DFT results

r2SCAN meta-GGA run on amorphous GaZnO_x (Ga/Zn = 2/1), O atom (neighbours Ga at 1.87 Å (which has 4 O), Ga at 1.87 Å (4 O), Ga at 2.07 Å (3 O); 3.14 Å from the defect) at an O vacancy (charge 0; the missing O was bonded to 3 Ga; nearest metals Ga at 1.4 Å, Ga at 1.5 Å, Ga at 2.8 Å, Ga at 3.4 Å and Ga at 3.6 Å) (remark: not checked against measurements; a learned potential made the glass; includes a lasting rearrangement of the glass; with the core hole its sign may differ) finished: initial-state O 1s binding-energy shift (relative to its element's mean in the defect-free film) = 0.14 eV, initial-state O 1s binding-energy shift (relative to the same atom without the defect) = -0.56 eV
r2SCAN meta-GGA run on amorphous oxide with a metal composition of In:Ga:Zn = 2:1:2, O atom (bonded to 2 Ga and 1 Zn; to 2 Ga and 2 Zn without the defect; 3.29 Å from the defect) at an O vacancy (charge 0; the missing O was bonded to 1 In and 3 Zn; nearest metals Zn at 1.5 Å, In at 1.9 Å, Zn at 2.3 Å, Zn at 2.5 Å and Zn at 3.7 Å) (remark: not checked against measurements; a learned potential made the glass; with the core hole its sign may differ) finished: initial-state O 1s binding-energy shift (relative to its element's mean in the defect-free film) = -0.04 eV, initial-state O 1s binding-energy shift (relative to the same atom without the defect) = 0.36 eV
r2SCAN meta-GGA run on amorphous oxide with a metal composition of In:Ga:Zn = 1:4:1, O atom (bonded to 1 In and 3 Ga; 2.94 Å from the defect) at an O vacancy holding one H (charge -1; as H on metal; the missing O was bonded to 1 In and 2 Ga; nearest metals In at 1.8 Å, Ga at 1.8 Å, Ga at 2.4 Å, Ga at 3.2 Å and Ga at 3.3 Å) (remark: not checked against measurements; a learned potential made the glass; metals trap two of the electrons, and in HSE06 such forms are almost never as stable as charge +1; without the cell's charged background, about 0.2 eV higher per unit of positive charge; with the core hole its sign may differ) finished: initial-state O 1s binding-energy shift (relative to its element's mean in the defect-free film) = -0.11 eV, initial-state O 1s binding-energy shift (relative to the same atom without the defect) = -0.09 eV
r2SCAN meta-GGA run on amorphous oxide with a metal composition of In:Ga:Zn = 1:3:6, O atom (bonded to 2 Ga and 2 Zn; 3.24 Å from the defect) at an O vacancy holding two H (charge +2; as one H on metal and a hydroxyl; the missing O was bonded to 4 Zn; nearest metals Zn at 1.8 Å, Zn at 2.1 Å, Zn at 2.7 Å, Zn at 2.9 Å and Ga at 3.5 Å) (remark: not checked against measurements; a learned potential made the glass; without the cell's charged background, about 0.2 eV higher per unit of positive charge; with the core hole its sign may differ) finished: initial-state O 1s binding-energy shift (relative to its element's mean in the defect-free film) = 0.76 eV, initial-state O 1s binding-energy shift (relative to the same atom without the defect) = 0.40 eV
r2SCAN meta-GGA run on amorphous In-Ga-Zn oxide (In:Ga:Zn = 3:1:1), O atom (bonded to 1 In and 2 Zn; to 2 In and 2 Zn without the defect; 3.85 Å from the defect) at interstitial H (charge -1; as a hydroxyl; nearest metals Ga at 2.4 Å, Zn at 2.5 Å, In at 2.6 Å, In at 2.8 Å and In at 2.9 Å) (remark: not checked against measurements; a learned potential made the glass; it may ionize in a larger cell; metals trap two of the electrons, and in HSE06 such forms are almost never as stable as charge +1; includes a lasting rearrangement of the glass; without the cell's charged background, about 0.2 eV higher per unit of positive charge; with the core hole its sign may differ) finished: initial-state O 1s binding-energy shift (relative to its element's mean in the defect-free film) = -0.27 eV, initial-state O 1s binding-energy shift (relative to the same atom without the defect) = 0.01 eV
r2SCAN meta-GGA run on amorphous-phase Ga2O3, O atom (bonded to 3 Ga; 2.89 Å from the defect) (the lower in shift of 2 such) at interstitial H (charge -1; as a hydroxyl; nearest metals Ga at 2.5 Å, Ga at 2.6 Å, Ga at 2.9 Å, Ga at 3.2 Å and Ga at 3.2 Å) (remark: not checked against measurements; a learned potential made the glass; it may ionize in a larger cell; metals trap two of the electrons; without the cell's charged background, about 0.2 eV higher per unit of positive charge; with the core hole its sign may differ) finished: initial-state O 1s binding-energy shift (relative to its element's mean in the defect-free film) = -0.58 eV, initial-state O 1s binding-energy shift (relative to the same atom without the defect) = -0.95 eV
r2SCAN meta-GGA run on amorphous-phase InGaZnO4, O atom (bonded to 2 In and 2 Zn; 2.69 Å from the defect) at an O vacancy with one H 2.3 Å away (charge -1; as H on metal; the missing O was bonded to 1 In and 2 Ga; the metals nearest to the vacant site are Ga at 1.5 Å, Zn at 1.6 Å, Zn at 2.3 Å, Ga at 2.5 Å and Ga at 3.0 Å) (remark: not checked against measurements; a learned potential made the glass; metals trap two of the electrons, and in HSE06 such forms are almost never as stable as charge +1; without the cell's charged background, about 0.2 eV higher per unit of positive charge; with the core hole its sign may differ) finished: initial-state O 1s binding-energy shift (relative to its element's mean in the defect-free film) = 0.21 eV, initial-state O 1s binding-energy shift (relative to the same atom without the defect) = 0.12 eV
r2SCAN meta-GGA run on amorphous oxide with a metal composition of In:Ga:Zn = 1:3:2, O atom (bonded to 1 In, 1 Ga and 2 Zn; 3.01 Å from the defect) at an O vacancy (charge 0; the missing O was bonded to 2 In and 1 Ga; nearest metals In at 1.3 Å, In at 1.8 Å, Ga at 2.9 Å, Zn at 3.3 Å and Zn at 3.5 Å) (remark: not checked against measurements; a learned potential made the glass; with the core hole its sign may differ) finished: initial-state O 1s binding-energy shift (relative to its element's mean in the defect-free film) = 0.17 eV, initial-state O 1s binding-energy shift (relative to the same atom without the defect) = -0.08 eV